BN [Fmm2] by DFT-r2SCAN (remark: doubtful: it includes the strain energy of another functional's geometry) → ΔE relative to P63/mmc -0.22 meV atom⁻¹
Ti2VMn2Zn3 [Amm2], +2% biaxial strain in the (001) plane by revPBE (remark: doubtful) → near-Fermi-level density of states (DOS, window half-width ≈ 0.2 eV) 0.716 states/eV per atom, spin polarization near the Fermi level 17.88 %, largest local spin magnetic moment μ_spin 2.476 μB
Al1 Zr1 [P4/mmm] by DFT (LDA) → V/N 18 Å³/atom
Zr4S5Se3, sheet, +1.6% biaxial strain in its plane by HSE06@PBE → calculated direct band gap 1.856 eV
In1 S1, 2D sheet, uniaxial Δa/a0 = +2.4% at fixed transverse dimensions, with a the shortest lattice vector by DFT-HSE06 → electron affinity (EA) 4.2 eV
SnSi3 [Fmm2], +5.4% shear strain between [100] and [001] by DFT-PBEsol → softest optical mode frequency at q = 0 (negative if unstable) 88.17 cm^-1
As2 Bi1 Mg6 Sb1 [C2] by SevenNet-l3i5 (machine-learned potential) → energy relative to the Fmm2 ordering -1.021 meV atom⁻¹
Ge2 Si2 Ta1 Ti1 [F222], [010], [001] shear strain component = +3% by DFT-PBE → near-Fermi-level density of states (DOS, window half-width ≈ 0.2 eV) 0.290 states/eV per atom, strain-induced change in total energy 3.523 meV atom⁻¹, shear stress 2.442 GPa
Ag3 Au1 In1 [R3m] by DFT (LDA) (remark: doubtful: it includes the strain energy of another functional's geometry) → formation energy per atom 0.0 eV per atom
Mo1 Nb3 Ru4 [Pmmm], 20 GPa by DFT-PBEsol → V/N 14 Å³/atom
Al5 As6 Ga1 [Pmm2], uniaxial strain ∥ [010]: +2%, transverse dimensions constant by GFN1-xTB (tight binding) → strain-induced change in total energy 2.875 meV atom⁻¹, σ (uniaxial, tension positive) 2.038 GPa
Co2 Fe2 Ni1 Pt1 [Amm2] by EAM (force field) (remark: without LO-TO splitting) → ω_max(Γ) 324 cm^-1
C1 Ge1 Si2 [Cm], uniaxial strain ∥ [100]: +1.2% by GFN1-xTB (tight binding) → near-Fermi-level density of states (DOS, window half-width ≈ 0.4 eV) 0.121 states/eV per atom, strain-induced change in total energy 1.286 meV atom⁻¹, σ (uniaxial, tension positive) 1.977 GPa
Cl1 Hf1 N1 [R-3m], biaxially strained by +0.5% in the (0001) plane by PBE+D3(BJ) → softest optical mode frequency at q = 0 (negative if unstable) 107.2 cm^-1, mean clamped-ion dielectric constant 5.147, n∞ (orientational average) 2.269, linear birefringence (e-ray index minus o-ray index) -0.362
BaCuSF [P4/nmm] by PET-MAD-S 1.6 (machine-learned potential) → V/N 19 Å³/atom
Cl1 F2 Na3 [C2/c] by DFT-PBEsol → density 2.482 g/cc, average nearest-neighbor distance 2.334 Å, length of lattice vector a 6.059 Å, unit-cell edge length b 10.91 Å, cell parameter along the c axis 6.085 Å, lattice angle β of the conventional cell 108.7 °
Fe1 Se1 [Cmme], biaxially strained by +1.2% in the (001) plane by rev-vdW-DF2 → near-Fermi-level density of states (DOS, window half-width ≈ 0.4 eV) 0.652 states/eV per atom, largest local spin magnetic moment μ_spin 1.424 μB, strain-induced change in total energy 1.639 meV atom⁻¹, average of the two in-plane principal stresses (tension taken as positive) 1.201 GPa
EuAu3 [Fm-3m] by DFT-PBEsol → formation energy per atom -0.5 eV per atom
Ge3 Ni4 Si3 [P-6m2] by SevenNet-l3i5 (machine-learned potential) → stiffness matrix element C44 45.70 GPa
Ba2 Hf1 O6 Pb1 [I4/m] by optB88-vdW → formation energy per atom -2.9 eV per atom
GaAl2N3 [Pm] by DFT (LDA) → conduction-band effective mass 0.28 m₀
Co2 Cu1 Ni1 [Pmm2] by DFT-PBEsol → magnetization M 1.0 μB/atom
Cl1 I3 Li4 [P3m1] by MACE-MPA-0+D3(BJ) (machine-learned potential) → V/N 28 Å³/atom
Bi1 S2 Tl1 [R-3m], uniaxial strain ∥ [11-20]: -3.6% by PET-OMat-S (machine-learned potential) → softest optical mode frequency at q = 0 (negative if unstable) 37.94 cm^-1
Ba1 Ca1 O6 Ti2 [P4mm], in the BaSrTi2O6 lattice by WC → calculated electronic band gap 1.6 eV
N1 Ti1 by DFT-r2SCAN → near-Fermi-level density of states (DOS, window half-width ≈ 0.2 eV) 0.411 states/eV per atom, Fermi-surface average of vF 7.249 10⁵ m/s
NaPSeTe [P3m1] by DFT-PBEsol → density 3.492 g/cc, average nearest-neighbor distance 2.565 Å, length of lattice vector a 4.453 Å, cell parameter along the c axis 7.214 Å, P-site bond length averaged over the 4 nearest neighbours 2.557 Å
AlB2-type ZrB2 [P6/mmm] by DFT-r2SCAN → formation energy per atom -1.1 eV per atom; vs lab value: formation enthalpy = -326.6 kJ/mol (hexagonal, 298 K)
In2 N4 Sc1 Y1 [Pmmm], uniaxial strain ∥ [001]: +3% by PET-MAD-S 1.6 (machine-learned potential) → softest optical mode frequency at q = 0 (negative if unstable) 103.5 cm^-1
I2 S1 Sb2 Se1 [Pmn2_1] by r2SCAN+rVV10 (remark: doubtful) → harmonic average of the effective mass of holes over crystal directions 1.072 m₀
Cd1 Cl4 Mg1, 2D sheet, uniaxially strained in-plane by +1%, normal to a shortest lattice vector by PBE+D3(BJ) → calculated direct band gap 4.461 eV
Si2 Ti1 V1 [Pmmm] by SCAN (remark: doubtful: it includes the strain energy of another functional's geometry) → formation energy per atom -0.4 eV per atom